Calculated properties

Formula, Functional, Remark, Vacuum work function of the separated metal slab [eV], Work of separation with slabs frozen at the interface geometry [J/m^2]
amorphous HfO2 covered by MoRh, r2SCAN meta-GGA, a learned potential made the glass, 4.313, 2.347